First-principles data

transition-state theory on r²SCAN+rVV10 run on hydroxylated hexagonal La2O3(0001), with 10.0 OH per nm², (dimethylamino)trimethylsilane adsorbed, 1.20 nm² cell (remark: not checked against measurements; the slab has a lower form; the surface has many forms, and lower ones may exist) finished: Arrhenius activation energy of molecular desorption (250 °C) = 0.68 eV, log10 of the prefactor of molecular desorption in s⁻¹ (250 °C) = 18.0, log10 of the rate constant of molecular desorption in s⁻¹ (150 °C) = 9.9, log10 of the rate constant of molecular desorption in s⁻¹ (250 °C) = 11.5, log10 of the rate constant of molecular desorption in s⁻¹ (350 °C) = 12.5
r2SCAN run on low-density amorphous InGaZnO4 (5.53 g/cm³), Zn atom (bonded to 4 O; 3.14 Å from the defect) at an O vacancy holding one H (charge -1; as H on metal; the missing O was bonded to 2 In and 1 Ga; nearest metals In at 1.9 Å, Ga at 1.9 Å, In at 2.1 Å, Zn at 3.9 Å and Zn at 3.9 Å) (remark: such values missed their lab check; a learned potential made the glass; metals trap two of the electrons, and in HSE06 such forms are almost never as stable as charge +1; the sign means little, as η is near 1) finished: quadrupole coupling C_Q of ⁶⁷Zn = 22.2 MHz, field-gradient asymmetry η = 0.92
transition-state theory on rev-vdW-DF2//r²SCAN+rVV10 run on bare ruthenium(0001), reaction [C2H3O2]* + Ru(tmm)(CO)3 → [C2H3O2]Ru(tmm)(CO)2* + CO (Ru(tmm)(CO)3 = tricarbonyl(trimethylenemethane)ruthenium) at a full inhibitor layer of acetic acid (bound by AcOH → C2H3O2* + ½ H2; 7.6 per nm²), less one molecule per cell,, lateral cell area 1.57 nm², under 10 Pa of gas (remark: not checked against measurements; an unconfirmed saddle; with estimated vibrations) finished: log10 of the net rate per site in s⁻¹, ignoring competing reactions (150 °C) = -25.5, log10 of the net rate per site in s⁻¹, ignoring competing reactions (250 °C) = -20.9, log10 of the net rate per site in s⁻¹, ignoring competing reactions (350 °C) = -17.7
PBEsol run on dysprosium- and fluorine-doped TiO2 anatase (1 Dy in place of titanium and 1 F in place of oxygen in 8 formula units), lowest-energy configuration found, relaxed at zero stress, space group Cm, ideal anatase axes a ≤ b, single domain, clamped, 0 K (remark: the same calculation in r2SCAN+rVV10 missed its lab check; the anatase cell is probably only metastable; a very soft mode makes the permittivity uncertain along one axis; functionals disagree over twofold along one direction; the cell is polar, so this may be a frozen ferroelectric's response) finished: mean static permittivity = 120, static permittivity along a = 45.2, static permittivity along b = 290, static permittivity along c = 24.9
r²SCAN+rVV10//rev-vdW-DF2 run on elementary step CH3NC(CH3)NCH* + * → CH3NC(CH3)NC* + H* on Rh(111) (remark: not checked against measurements; the slab's lower magnetic state isn't used) finished: reaction energy (each species adsorbed separately) = -0.26 eV
ωB97M(2)//PBE0-D3(BJ) run on gas-phase reaction Co(CO)2(NO)(OH2) → Co(CO)2(NO) + H2O (remark: this method missed its lab check) finished: bond dissociation enthalpy at 298 K = 58.5 kJ/mol
HSE06 run on a C dangling bond (backed by three Si) with added NH2 near the interface of SiO2 on the polar faces of 4H-SiC, 0.9 Å into the 4H-SiC from interface 2, the C face, (000-1), of 4H-SiC against SiO2 (remark: one site in one model; a lower structure may be missing; this method missed its lab check) finished: transition level above valence band of 4H-SiC (+1/0) = 0.62 eV
rev-vdW-DF2 run on dissociation step *Al(CH3)3 → *Al(CH3)2 + *CH3 on the (111) facet of Al3Sc terminated by both Al and Sc (remark: this method puts whole depositions too far uphill) finished: reaction energy (each species adsorbed separately) = -0.35 eV
r2SCAN run on hexagonal Zr6CoAs2 [P-62m, No. 189], geometry optimized at the r²SCAN level finished: mean Fermi velocity = 3.33 ×10⁵ m/s
HSE06 on r²SCAN+rVV10 geometries run on ZrO2:Ba (Pca2₁, 3.12% cation-site substitution, 1.56% of O sites vacant for charge balance), ε = 0% (biaxial), (001) film, Zr31BaO63 SQS supercell, uniform P reversal, oxygen moving across the cation planes via a Pbcm structure finished: calculated band gap (at the transition state) = 4.90 eV
HSE06 on r²SCAN+rVV10 geometries run on GaSe-type AlS monolayer on a polar α-In2Se3 monolayer, 2×2 on √3×√3 cells, rotated by 30°, the polar layer strained to fit, the polar layer's dipole away from GaSe-type AlS, which lies on its sixfold side (remark: not checked against measurements) finished: calculated band gap = 1.17 eV
HISS run on O vacancy with 2 added F atoms near the amorphous HfO2/amorphous InGaZnO4 interface, 2.4 Å from interface 1 on the amorphous InGaZnO4 side (remark: one site in one model; includes a wider rearrangement of the stack; a lower structure may be missing; not checked against measurements) finished: binding energy (positive if bound) relative to 2 free F atoms (Fermi level at the VBM of amorphous InGaZnO4) = 1.67 eV, binding energy (positive if bound) relative to 2 free F atoms (Fermi level at mid-gap of amorphous InGaZnO4) = 5.22 eV, binding energy (positive if bound) relative to 2 free F atoms (Fermi level at the CBM of amorphous InGaZnO4) = 8.77 eV
HISS run on •Si≡Si_2O centre near the interface of Si(001)/SiO2/La:HfO2, 0.5 Å into the Si from interface 1, the upper (001) face of Si against SiO2, Fermi level at the VBM of Si, against H2 molecules (remark: one site in one model; not checked against measurements) finished: formation energy from the H-passivated site (charge +1) = 1.11 eV, formation energy from the H-passivated site (charge 0) = 1.44 eV, formation energy from the H-passivated site (charge -1) = 2.91 eV
r²SCAN ΔSCF on r²SCAN+rVV10 geometries run on bare CoSi2(111), ending in a Si-Co-Si trilayer, C atom (bonded to 3 F and C; 2.9 Å above the adsorbate-free surface's top heavy atom) of intact adsorbed hexafluoroacetylacetone (enol), coverage 0.91 per nm² (remark: not checked against measurements) finished: core-level C 1s binding-energy shift (relative to C bonded to 3 F and C in gaseous Hhfac, 1.34, 1.34, 1.34 and 1.52 Å from its heavy neighbours, after adding the adsorbate-free surface's work function) = -2.61 eV, initial-state part of the C 1s shift (relative to C bonded to 3 F and C in gaseous Hhfac, 1.34, 1.34, 1.34 and 1.52 Å from its heavy neighbours, after adding the adsorbate-free surface's work function) = -0.52 eV, final-state (screening) part of the C 1s shift (relative to C bonded to 3 F and C in gaseous Hhfac, 1.34, 1.34, 1.34 and 1.52 Å from its heavy neighbours, after adding the adsorbate-free surface's work function) = -2.09 eV
PBEsol run on a 2-atom Ru cluster on monolayer h-BN, lowest form found, unreacted with the surface (remark: the same calculation in r2SCAN+rVV10 missed its lab check) finished: binding energy per atom against isolated adatoms (positive if bound) = 1.23 eV, energy to detach one atom as an isolated adatom = 2.45 eV, energy per atom relative to the bulk metal = 4.92 eV, binding energy per atom against free atoms (positive if bound) = 2.84 eV
PBE0-D3(BJ)//ωB97X-D3(BJ) run on gaseous MeCpH, name: 1-methylcyclopentadiene finished: vertical ionization energy = 7.99 eV, adiabatic ionization energy = 7.75 eV
rev-vdW-DF2 run on O in place of one Mo atom 0.6 Å below the Si-terminated Mo3Si(110) surface, O relaxes off the site (remark: metastable, as the impurity lies lower away from the site) finished: height of O above the clean surface's top atoms = -0.11 Å, displacement of O from the lattice site = 1.53 Å, distance from O to the nearest Si = 1.72 Å, distance from O to the nearest Mo = 2.06 Å, Bader charge of O = -1.33 e, largest displacement of a host atom = 0.42 Å
rev-vdW-DF2 run on NH2NH adsorbed on Mo(110) precovered with 10.7 O per nm², 1.12 nm² cell (remark: the layer has a lower arrangement that the search missed) finished: net Bader charge on the adsorbate = -0.31 e, work function change on adsorption = -0.79 eV, highest harmonic wavenumber of the adsorbate = 3353 cm-1
scalar-relativistic r²SCAN run on pair of neutral Mn and Sn atoms in vacuum, lowest-lying state found, central collision (b = 0), energy in the centre-of-mass frame (remark: not checked against measurements) finished: distance of closest approach (at 1000 eV) = 0.612 Å, distance of closest approach (at 3000 eV) = 0.4348 Å
ωB97X-D3(BJ) run on gaseous MoCpCl(CO)2⁺, doublet, cation of: dicarbonylchloro(cyclopentadienyl)molybdenum finished: Hirshfeld spin population on the Cl atom = 0.15, Hirshfeld spin population on each carbonyl ligand = 0.06
ωB97M-V//ωB97X-D3(BJ) run on the gas-phase dissociation Ru(EtCp)Et(CO)2⁻ → Ru(EtCp)(CO)2 + C2H5⁻ (remark: not checked against measurements) finished: dissociation energy at 0 K = 2.55 eV
DD-r²SCAN run on 4H-carborundum, substitutional O on the C site paired with substitutional O on the C site, lowest-energy configuration for each charge state (remark: not checked against measurements) finished: relaxation volume (charge +2, Fermi level at the valence band top) = 1.1 Å³, relaxation volume (charge +2, Fermi level at the conduction band bottom) = 2.0 Å³, slope of the formation energy with tensile biaxial strain in the (001) plane (charge +2, Fermi level at the valence band top) = -142 meV/%, slope of the formation energy with tensile strain under uniaxial stress along [100] (charge +2, Fermi level at the valence band top, minimum over orientations) = -234 meV/%, slope of the formation energy with tensile strain under uniaxial stress along [100] (charge +2, Fermi level at the valence band top, maximum over orientations) = 83 meV/%
PBEsol + transition-state theory with r²SCAN vibrations run on Ru adatom on RuSi(210) (CsCl-type, Si-terminated), unreconstructed, termination with the lowest surface energy (remark: the same calculation in r2SCAN missed its lab check on pure metals' adatoms; uses lower magnetic states in which it wasn't relaxed; this ideal face wouldn't be stable in equilibrium) finished: log10 of the defect's own diffusion coefficient in cm²/s at 300 °C (along [001]) = -14.3, log10 of the surface mass-transport diffusivity δD in cm³/s at 100 °C (along [001], stoichiometric crystal) = -41.7, log10 of the surface mass-transport diffusivity δD in cm³/s at 300 °C (along [001], stoichiometric crystal) = -30.4, log10 of the surface mass-transport diffusivity δD in cm³/s at 400 °C (along [001], stoichiometric crystal) = -27.3
PBE0-D3(BJ)//ωB97X-D3(BJ) run on gas-phase dissociative electron attachment e⁻ + GaH2(SMe) → GaH(SMe) + H⁻ (remark: not checked against measurements) finished: thermochemical threshold energy at 0 K = 2.64 eV